Simulation summary

Crystal; Space group; Case; Theory; Remark; Result
(100)-oriented Pd₃Ca₂Sb₂ surface; C2/m, #12; thickness t = 5.0 Å; optB88-vdW; doubtful: it includes the strain energy of another functional's geometry; surface energy 0.86 J/m2
PbNa₂I₄; Cmmm, #65; Sr on the Pb site (SrPb), 1 in every 4 substituted; DFT-HSE06; -; "calculated widest gap near the Fermi level 3.687 eV; calculated gap between filled and empty levels 3.687 eV"